DFT results

Formula  Space group  System  Method  Result
Zr4TiC4  I4/m  -  DFT-PBEsol  average volume per atom 14 Å³ per atom
C15 HfFe2  -  -  DFT-r2SCAN  average volume per atom 14 Å³ per atom
Mg6SnSiNF  F-43m  uniaxial strain ∥ [111]: -0.8%  optB88-vdW  E_strain 0.314 meV per atom; uniaxial stress (tension positive) -0.764 GPa
Cd4ZnSe3STe  C2  C2 order with 50% unlike pairs  DFT-HSE06  energy per atom referenced to the Imm2-ordered phase with 40% unlike pairs -0.184 meV per atom
NbMoPt6  P4/mmm  -1% biaxial strain in the (001) plane  DFT-PBEsol  a-axis lattice constant 3.900 angstrom; c-axis length 7.959 angstrom; crystal density 18.64 g cm⁻³; ⟨d_NN⟩ 2.758 angstrom; shortest center-to-vertex distance in the Nb coordination polyhedron 2.758 angstrom; maximum first-shell Nb–neighbour separation r_max 2.784 angstrom
Cs2KHSe2O8  C2/m  -  DFT-HSE06  theoretical direct gap E_g,dir 6.095 eV
Mg3Zn3S4Te2  P3m1  -  DFT-r2SCAN  a-axis lattice constant 4.061 angstrom; c-axis length 20.30 angstrom; crystal density 3.737 g cm⁻³; ⟨d_NN⟩ 2.440 angstrom
V7Mo2  C2/m  at 4 GPa  optB88-vdW  D(E) averaged from about 0.2 eV below to about 0.2 eV above E_F 1.364 states/eV per atom